Computed values

With r²SCAN+rVV10, we obtain for a shorted capacitor of polar (Pca21) Hf0.5Zr0.5O2 (111) between Pt(111) electrodes (6 cation planes thick, ordered alloy, fcc Pt strained to fit the film, abrupt single-domain model, polarization counted from cubic fluorite, with 1/2 N added for each outermost cation at its top interface, polarized away from the top interface, at the interface that the polarization points away from) (remark: not checked against measurements; an electrode reconstructed) an areal density of N-N bonds of 2.2 per nm², a shortest length of N-N bonds of 1.20 Å and a mean length of N-N bonds of 1.20 Å.